At the HSE06-D3//r2SCAN+rVV10 level, HCl adsorbed on hydroxylated monoclinic ZrO2(-111), with 2.3 terminal OH, 2.3 bridging OH and 2.3 H2O per nm² (coverage 0.75 per nm², reacted: split into Cl (on Zr) and H (on O), 1 Cl-H bond opened) (remark: not checked against measurements; other products may be lower) shows a reactive chemisorption energy, gas-phase reference (negative = exothermic) of -1.81 eV. According to r2SCAN+rVV10, HCl adsorbate on the clean (110) surface of tungsten (coverage 0.88 per nm², reacted: split into Cl (on W) and H (on W), 1 Cl-H bond opened) (remark: this method missed its lab check; other products may be lower) has a reactive chemisorption energy, gas-phase reference (negative = exothermic) of -3.04 eV. According to r2SCAN+rVV10, SiH3(NEt2) adsorbed on bare Co(0001) (coverage 1.19 per nm², reacted: split into SiC4H11N (on Co) and 2 × H (on Co), 2 Si-H bonds opened) (remark: this method missed its lab check; other products may be lower) has a reactive chemisorption energy, gas-phase reference (negative = exothermic) of -3.00 eV. At the rev-vdW-DF2 level, HBr adsorbate on the clean (100) surface of copper (coverage 0.99 per nm², reacted: split into Br (on Cu) and H (on Cu), 1 Br-H bond opened) (remark: the same calculation in r2SCAN+rVV10 missed its lab check; other products may be lower) shows a reactive chemisorption energy, gas-phase reference (negative = exothermic) of -1.76 eV. According to ωB97M-V//r2SCAN+rVV10, EtSH adsorbed on bare monoclinic HfO2(-111) (coverage 0.76 per nm², reacted: split into C2H5S (on Hf) and H (on O), 1 S-H bond opened) (remark: not checked against measurements; other products may be lower) has a reactive chemisorption energy, gas-phase reference (negative = exothermic) of -1.75 eV. At the rev-vdW-DF2//r2SCAN+rVV10 level, BH3 on trimethylsilylated α-cristobalite SiO2(101) (2.4 OSiMe3 and 2.4 OH per nm²) (coverage 0.61 per nm², reacted: BCH6 (with CH3 from the surface, on Si)) (remark: not checked against measurements; one of several forms of this termination; counts from the monomer, though the vapour can be largely dimers; other products may be lower) shows a reactive chemisorption energy, gas-phase reference (negative = exothermic) of -0.87 eV. At the vdW-DF2 level, Ta(NMe2)5 adsorbed on Ir(111), with a quarter layer of O in fcc hollows (2×2) (coverage 0.98 per nm², reacted: split into TaC10H28N5 (on Ir and O) and 2 × H (on Ir), 3 C-H bonds opened and 1 N-H bond formed) (remark: not checked against measurements; other products may be lower) shows a reactive chemisorption energy, gas-phase reference (negative = exothermic) of -1.61 eV. At the rev-vdW-DF2//r2SCAN+rVV10 level, HBr on am-Al2O3 with a surface OH concentration of 7.2×10¹⁴ cm⁻² (coverage 0.90 per nm², reacted: split into Br (unbound) and H (on O), 1 Br-H bond opened) (remark: not checked against measurements; one small patch, and a learned potential made the glass; the surface is metastable, as it has a lower form; other products may be lower) shows a reactive chemisorption energy, gas-phase reference (negative = exothermic) of -1.20 eV. At the r2SCAN+rVV10 level, Ta(NMe2)5 adsorbed on β-Si3N4(0001) with 6.0 OH and 6.0 NH per nm² (coverage 0.67 per nm², reacted: TaC10H31N5 (with H from the surface, unbound)) (remark: not checked against measurements; the surface is metastable, as it has a lower form; other products may be lower) shows a reactive chemisorption energy, gas-phase reference (negative = exothermic) of -1.33 eV. According to HSE06-D3//r2SCAN+rVV10, HBr on OH/H-terminated Si(100)-(2×1), one of each per dimer, with the OH groups all on one side of the dimer row (coverage 0.85 per nm², reacted: split into Br (unbound) and H (on O), 1 Br-H bond opened) (remark: not checked against measurements; other products may be lower) has a reactive chemisorption energy, gas-phase reference (negative = exothermic) of -0.57 eV. According to HSE06-D3//r2SCAN+rVV10, Hf(NMe2)4 adsorbed on hydroxylated wurtzite ZnO(10-10), with 3.0 terminal OH, 3.0 bridging OH and 3.0 H2O per nm² (coverage 0.75 per nm², reacted: HfC8H25N4 (with H from the surface, on O)) (remark: not checked against measurements; other products may be lower) has a reactive chemisorption energy, gas-phase reference (negative = exothermic) of -2.40 eV. According to rev-vdW-DF2, SF4 adsorbed on the clean C54 TiSi2(001) surface (coverage 0.64 per nm², reacted: split into S (on Si and Ti), 3 × F (on Ti) and F (on Si and Ti), 4 S-F bonds opened) (remark: not checked against measurements; the thin slab distorts; the surface is metastable, as it has a lower form) has a reactive chemisorption energy, gas-phase reference (negative = exothermic) of -11.91 eV. According to ωB97M-V//r2SCAN+rVV10, TiCl4 adsorbate on a GaN(10-10) slab whose top Ga each carry one F and whose top N each carry one H (coverage 1.01 per nm², reacted: split into TiFCl3 (with F from the surface, on F) and Cl (on Ga), 1 Ti-Cl bond opened) (remark: not checked against measurements; other products may be lower) has a reactive chemisorption energy, gas-phase reference (negative = exothermic) of -1.80 eV. At the RPBE-D3//r2SCAN+rVV10 level, W(CO)6 on a clean germanium (100) surface, p(2×2) reconstruction with asymmetric (buckled) dimers (coverage 0.78 per nm², reacted: split into WC5O5 (on Ge) and CO (on Ge), 1 W-C bond opened) (remark: the same calculation in r2SCAN+rVV10 missed its lab check; other products may be lower) shows a reactive chemisorption energy, gas-phase reference (negative = exothermic) of -0.74 eV. At the r2SCAN+rVV10 level, SiH4 adsorbed on bare Ni(111) (coverage 1.20 per nm², reacted: split into SiH3 (on Ni) and H (on Ni), 1 Si-H bond opened) (remark: this method missed its lab check) shows a reactive chemisorption energy, gas-phase reference (negative = exothermic) of -2.45 eV. According to HSE06-D3//r2SCAN+rVV10, H2S on the clean diamond(100)-(2×1) surface with symmetric dimers (coverage 0.99 per nm², reacted: split into SH (on C) and H (on C), 1 S-H bond opened) (remark: the same calculation in r2SCAN+rVV10 missed its lab check; other products may be lower) has a reactive chemisorption energy, gas-phase reference (negative = exothermic) of -2.97 eV.